Simulation summary

orthorhombic perovskite yttrium orthoscandate, Hf substitutional on Y (Hf_Y), substitution level 1/8 by r2SCAN+rVV10 (remark: doubtful: it includes the strain energy of another functional's geometry) -> substitution energy 2.96 eV
cubic Ta15W intermetallic (space group Pm-3m, #221) by r2SCAN+SOC -> density of states within about 0.4 eV of the Fermi level 1.235 states/eV per atom
WRu3Al2 intermetallic, film with its surfaces parallel to the (110) planes, approx. thickness: 8 Å, orientation: {110} (parent cubic basis), substitution: Ni for outermost Al by HISS -> work function 5.00 eV
rhombohedral indium gallium antimonide In4Ga3Sb7 (space group R3, #146), S substitutional on Sb (S_Sb) (site 2 of 3), substitution level 1/14 by BEEF-vdW (remark: doubtful: it includes the strain energy of another functional's geometry) -> substitution energy -0.53 eV
tetragonal lutetium molybdenum oxide Lu2MoO6 (101) surface (space group I-42m, #121), 15.4 Å thick film by GGA-PBEsol -> surface energy 0.85 J/m2
tetragonal PdPb2 intermetallic (space group I4/mcm, #140), (100) surface plane, 13.8 Å thick film by rev-vdW-DF2 -> density of states within about 0.2 eV of the Fermi level 0.536 states/eV per atom
trigonal sodium silver thallium selenide NaAg2TlSe2 (space group P-3m1, #164), Br substitutional on Se (Br_Se), substitution level 1/18 by r2SCAN+D4+SOC (remark: doubtful: it includes the strain energy of another functional's geometry) -> substitution energy 0.02 eV
orthorhombic Ag9Cu intermetallic (space group Pmmm, #47), (110) surface plane, 9.3 Å thick film by r2SCAN+D3(BJ)-ATM (remark: doubtful: it includes the strain energy of another functional's geometry) -> surface energy 1.18 J/m2